DFT results

Compound  Case  Theory  Remark  Rh 3d5/2 core-electron binding energy (CEBE) from EF on a scale anchored to one measured line [eV]  Rh 3d5/2 binding energy shift relative to the substrate peak [eV]  Initial-state Rh 3d5/2 chemical shift referenced to the substrate signal [eV]  Final-state term of ΔEB(Rh 3d5/2) relative to the substrate peak [eV]
bare Rh(111) surface  surface Rh atom (bonded to 9 Rh, and to S of the adsorbate; 0.1 Å above the adsorbate-free surface's top heavy atom) beside intact adsorbed SOCl2, coverage 1.01 per nm²  r2SCAN ΔSCF on r2SCAN+rVV10 geometries  at best metastable, as a reacted form is lower  307.33  0.11  -0.12  0.23